DFT results

r²SCAN on HSE06 geometries predicts that the W_Hf–Ba_Hf center in monoclinic hafnium(IV) oxide (charge -2, spin 1, about C1 symmetry, nucleus: Hf with 7 O at 2.05 to 2.25 Å, 3.46 Å from the atom with the most spin) (remark: hardly checked against measurements for such a metal; the isotropic part lacks core polarization) has an isotropic hyperfine coupling constant of ¹⁷⁷Hf of 4.84 MHz and a dipolar ¹⁷⁷Hf hyperfine coupling constant T (A∥ = a_iso + 2T) of 0.19 MHz.